We ran DD-PBE0 on HSE06 geometries on a Rh-for-Hf substitution in baddeleyite-type hafnium dioxide (charge -2, spin 1/2, about C1 symmetry, nucleus: O with 3 Hf at 2.10 to 2.21 Å and 1 Rh at 2.18 Å, 2.18 Å from the atom with the most spin) and found that its isotropic ¹⁷O hyperfine constant A$_{iso}$ is -18.0 MHz, its A$_{dip}$(¹⁷O) (A∥ = A$_{iso}$ + 2A_dip) is -2.12 MHz, its ¹⁷O nuclear quadrupole coupling e²Qq/h is -2.31 MHz and its Voronoi spin population of the atom is 0.012 electrons. We ran DD-PBE0 on HSE06 geometries on a Ru-for-Zr substitution in monoclinic zirconium oxide (#14) (charge 0, spin 1, about C1 symmetry, nucleus: O with 1 Ru at 1.98 Å and 2 Zr at 2.07 to 2.09 Å, 1.98 Å from the atom with the most spin) and found that its isotropic ¹⁷O hyperfine constant A$_{iso}$ is -0.71 MHz, its A$_{dip}$(¹⁷O) (A∥ = A$_{iso}$ + 2A_dip) is -3.02 MHz, its ¹⁷O nuclear quadrupole coupling e²Qq/h is -4.66 MHz and its Voronoi spin population of the atom is 0.011 electrons. We ran HSE06 hybrid DFT on a defect pair of a Mg-for-Al substitution and a Mg-for-Al substitution in alpha-aluminium oxide (charge -1, spin 1/2, about C1 symmetry, nucleus: O with 4 Al at 1.85 to 1.99 Å, 2.62 Å from the atom with the most spin) and found that its isotropic ¹⁷O hyperfine constant A$_{iso}$ is -1.44 MHz, its A$_{dip}$(¹⁷O) (A∥ = A$_{iso}$ + 2A_dip) is -4.55 MHz, its ¹⁷O nuclear quadrupole coupling e²Qq/h is 2.23 MHz, its EFG asymmetry parameter η is 0.54, its Voronoi spin population of the atom is 0.023 electrons and its integrated p spin density inside the atomic PAW sphere is 0.021 electrons.